DFT results

formula, system, functional, remark, Bader charge of the reacting P atom at the transition state [e], Bader charge of the reacting C atom at the transition state [e]
otherwise uncovered (110) surface of InP, "reaction In(CH3)2* → InCH3* + CH3* (decomposition of an adsorbed fragment; the group's CH3 moves to a surface In atom that is bonded to its site, and its In atom bonds to a surface In atom that is bonded to its site) at two bonded surface atoms (In-CH3 and P-In(CH3)2), 1.47 nm² cell", r²SCAN+rVV10, the surface rearranged as it relaxed, -1.00, -0.51